Stillinger-Weber (force field) predicts that CdZn3S3Te (P3m1) (at 0.5 GPa) (remark: without LO-TO splitting) has a highest zone-center phonon of 445 cm-1.

hybrid DFT (HSE06) predicts that IrPtRhTi (Pmmm, orthorhombic) (remark: without LO-TO splitting) has a highest zone-center phonon of 237 cm-1.

SevenNet-l3i5 (machine-learned potential) gives Bi2O7Si2 (C2/m, monoclinic) (remark: without LO-TO splitting) a highest zone-center phonon of 1006 cm-1.

Stillinger-Weber (force field) gives Cd3S2Te2Zn (P3m1, trigonal) (pressurized to 3 GPa) (remark: without LO-TO splitting) a highest zone-center phonon of 425 cm-1.

DFT-PBEsol predicts that As4In4SeZn (R3m, rhombohedral) (remark: without LO-TO splitting) has a highest zone-center phonon of 243 cm-1.

HSEsol gives AlBCu2Se4 (I-4, tetragonal) (uniaxially strained by +1.5% along [001]) (remark: without LO-TO splitting) a highest zone-center phonon of 580 cm-1.

DFT-PBEsol gives CSc4Se3 (Cmmm, orthorhombic) (remark: without LO-TO splitting) a highest zone-center phonon of 455 cm-1.

DFT-PBEsol predicts that FrCs3Br4 (Cmmm) (-0.75% biaxial strain in the (010) plane) (remark: without LO-TO splitting) has a highest zone-center phonon of 86 cm-1.